First-principles data

Formula & Case & Theory & Remark & Fermi-referenced Rh 3d5/2 XPS binding energy calibrated to a single measured peak [eV] & Binding energy offset of the rhodium 3d5/2 photoemission peak from the substrate's own peak [eV] \\
\hline
clean (111) surface of rhodium & surface Rh atom (bonded to 9 Rh, and to Mg of the adsorbate; level with the adsorbate-free surface's top heavy atom; one of 2 alike) beside intact adsorbed MgCp2, coverage 1.01 per nm² & RPBE ΔSCF on r2SCAN+rVV10 geometries & its lab check passed, but had no case like this; partly dissociated, with a bond stretched by over 18%; at best metastable, as a reacted form is lower & 306.72 & -0.50 \\